DFT results

PBEsol predicts that Si: silicon with 2 C, 1 N and 1 H added, and 1 Si removed, structure c61825 has a total energy change from the initial state of 0.49 eV.